First-principles data

crystal  space group  functional  mean interatomic distance between tin and its 2 nearest neighbouring atoms [Å]  mean interatomic distance between lead and its 2 nearest neighbouring atoms [Å]
Ba<sub>3</sub>Sr<sub>3</sub>SnPb<sub>2</sub>Ge<sub>3</sub>  C2  r²SCAN  2.814  2.897